First-principles data

Na2Mg3Sn2 (space group Ibam) by DFT-r2SCAN -> density 3.40 g/cm³, energy above competing phases -2 meV/atom, cohesive energy 2.25 eV/atom
Mg3ZnO4 (space group P2/c) by DFT-r2SCAN -> density 4.47 g/cm³, energy above competing phases 23 meV/atom, cohesive energy 4.86 eV/atom
K4PtAu2 (space group I-42d) by DFT-r2SCAN -> density 5.39 g/cm³, energy above competing phases 108 meV/atom, cohesive energy 2.45 eV/atom
V5O4(PO4)2 (space group P1) by DFT-r2SCAN -> density 4.33 g/cm³, energy above competing phases 27 meV/atom, cohesive energy 5.93 eV/atom
RbMn3TiO8 (space group Cm) by DFT-r2SCAN -> density 3.54 g/cm³, energy above competing phases 56 meV/atom, cohesive energy 5.23 eV/atom
LuHfFe3Co (space group R3m) by DFT-r2SCAN -> density 10.79 g/cm³, energy above competing phases 25 meV/atom, cohesive energy 5.10 eV/atom, states at Fermi level 0.56 per eV per atom
CaPtAs (space group I41md) by DFT-r2SCAN -> density 8.08 g/cm³, energy above competing phases -78 meV/atom, cohesive energy 4.70 eV/atom, states at Fermi level 0.29 per eV per atom
SnAs2S (space group Pmn21) by vdW-DF-cx -> density 5.49 g/cm³, states at Fermi level 0.01 per eV per atom
Li4SeO5 (space group I4/m) by DFT-r2SCAN -> density 3.67 g/cm³, cohesive energy 3.96 eV/atom
MgBe2TeO6 (space group R-3) by DFT-r2SCAN -> density 4.63 g/cm³, energy above competing phases 61 meV/atom, cohesive energy 5.07 eV/atom
Na5Cr2Nb3O10 (space group P-6m2) by DFT-r2SCAN -> density 5.13 g/cm³, energy above competing phases 14 meV/atom, cohesive energy 5.38 eV/atom
Cr2H(NH2)5 (space group Pm) by r²SCAN+rVV10 -> density 1.94 g/cm³, energy above competing phases 33 meV/atom, cohesive energy 3.59 eV/atom
W4ReSi2B (space group I4/mcm) by DFT-r2SCAN -> density 15.37 g/cm³, cohesive energy 7.01 eV/atom, states at Fermi level 0.45 per eV per atom
Li3Co5O8 (space group R-3m) by r²SCAN+U -> density 5.38 g/cm³
ScPt2InAl (space group P42/mnm) by DFT-r2SCAN -> density 10.81 g/cm³, energy above competing phases 183 meV/atom, cohesive energy 5.17 eV/atom, states at Fermi level 0.56 per eV per atom
TlYTe2 (space group P-3m1) by r²SCAN+rVV10 -> density 6.56 g/cm³, energy above competing phases 31 meV/atom, cohesive energy 4.14 eV/atom [experiment: TlYTe2 (monoclinic): density = 6.7 g/cm³ (X-ray density)]